DFT results

GGA-PBEsol run on Cr2AlB2 in Cmmm, +1% biaxial strain in the (100) plane finished: N(E) within ~0.2 eV of EF = 0.494 states/eV per atom, strain energy = 2.940 meV/atom, half-trace of the in-plane stress tensor (compression negative) = 5.072 GPa
GGA-PBE run on orthorhombic SnGe in Imm2, orthorhombic, +1% (010) biaxial strain (remark: doubtful) finished: N(E) within ~0.2 eV of EF = 0.142 states/eV per atom
PW91 run on LuOs3B2 in P6/mmm finished: N(E) within ~0.2 eV of EF = 0.496 states/eV per atom
GGA-PBE run on Pt in Fm-3m finished: N(E) within ~0.2 eV of EF = 1.885 states/eV per atom, mean magnitude of the group velocity on the Fermi surface = 4.083 10⁵ m/s, modulus of rigidity (Hill average) = 56.83 GPa, Young's modulus (Voigt–Reuss–Hill average) = 158.3 GPa, single-crystal elastic constant C11 = 302.4 GPa, single-crystal elastic constant C12 = 216.6 GPa [observed: shear modulus = 61 GPa (polycrystal, 291 K, pure, cast), Young's modulus = 169 GPa (polycrystal, 293 K, annealed at 700 °C, dynamic), C11 = 347 GPa (cubic, single crystal, 298 K), C12 = 250 GPa (single crystal)]
GGA-PBEsol run on MoN in P63/mmc, +0.8% biaxial strain in the (0001) plane finished: N(E) within ~0.2 eV of EF = 0.386 states/eV per atom, strain energy = 2.788 meV/atom, half-trace of the in-plane stress tensor (compression negative) = 5.667 GPa
GGA-PBE run on trigonal NbTaCN in P3m1, trigonal, (0001) in-plane biaxial strain of +2.4%, no out-of-plane cell relaxation finished: N(E) within ~0.2 eV of EF = 0.445 states/eV per atom, mean magnitude of the group velocity on the Fermi surface = 4.463 10⁵ m/s
GGA-PBEsol run on orthorhombic CuNi in Pmmn, orthorhombic, (001) in-plane biaxial strain of +1.5%, no out-of-plane cell relaxation finished: N(E) within ~0.2 eV of EF = 0.994 states/eV per atom, mean magnitude of the group velocity on the Fermi surface = 2.305 10⁵ m/s, spin polarisation near the Fermi level = -47.84 %, highest spin moment of any atom = 0.324 μB, strain energy = 5.851 meV/atom, half-trace of the in-plane stress tensor (compression negative) = 6.159 GPa
GGA-PBE run on FePt2Ni in P4/mmm finished: N(E) within ~0.2 eV of EF = 0.804 states/eV per atom, mean magnitude of the group velocity on the Fermi surface = 3.355 10⁵ m/s, spin polarisation near the Fermi level = -53.22 %, highest spin moment of any atom = 3.258 μB
GGA-PBE run on cubic NbC finished: N(E) within ~0.2 eV of EF = 0.362 states/eV per atom, mean magnitude of the group velocity on the Fermi surface = 8.183 10⁵ m/s
GGA-PBEsol run on WC-type HfS in P-6m2, hexagonal finished: N(E) within ~0.2 eV of EF = 0.075 states/eV per atom
DFT-LDA run on LaYCu2Sb4 in P4mm, +2.4% uniaxial strain along [100] finished: N(E) within ~0.2 eV of EF = 0.331 states/eV per atom, strain energy = 3.528 meV/atom, uniaxial stress (tension positive) = 1.966 GPa
r²SCAN run on CuZnS2 in P3m1, +3% biaxial strain in the (0001) plane finished: N(E) within ~0.2 eV of EF = 0.522 states/eV per atom, mean magnitude of the group velocity on the Fermi surface = 3.585 10⁵ m/s, strain energy = 15.34 meV/atom, half-trace of the in-plane stress tensor (compression negative) = 4.291 GPa
GGA-PBE run on tetragonal Cu2LaSi2 in I4/mmm, tetragonal finished: N(E) within ~0.2 eV of EF = 0.286 states/eV per atom
GGA-PBEsol run on cubic Co4NbW in F-43m, cubic finished: N(E) within ~0.2 eV of EF = 1.684 states/eV per atom, spin polarisation near the Fermi level = -7.49 %, highest spin moment of any atom = 0.196 μB
LAK run on orthorhombic GaZn3Ni3Sb in Amm2, orthorhombic, -2.4% (001) biaxial strain finished: N(E) within ~0.2 eV of EF = 0.400 states/eV per atom
GGA-PBEsol run on monoclinic PdHfTe2S2 in P2/m, monoclinic finished: N(E) within ~0.2 eV of EF = 0.277 states/eV per atom